First-principles data

formula & symmetry & case & method & remark & κ_lat at 300 K with the defect modeled as a pure force-constant perturbation [W/(m K)] \\
\hline
ZnInGaO4 & R3m & As on Zn's site, ordered model, charge +1, no free-carrier scattering, 1e20 defects/cm³, averaged over directions & r2SCAN + T-matrix and Boltzmann transport & this method missed its lab check on dopants that give free carriers; the defect's scattering is probably a little low; the real, disordered material conducts heat much less well & 17.7 \\